Computed values

- Zr2Hf2S4Te3Se, 2D slab: HSE (remark: doubtful: it includes the strain energy of another functional's geometry) E_mix (reference: HfZrS2Se2 and HfZrS2Te2 sheets of the same type) 0.555 meV/atom
- Zr2Hf2S4TeSe3, 2D slab: GGA-PBEsol (remark: doubtful: it includes the strain energy of another functional's geometry) E_mix (reference: HfZrS2Se2 and HfZrS2Te2 sheets of the same type) 0.273 meV/atom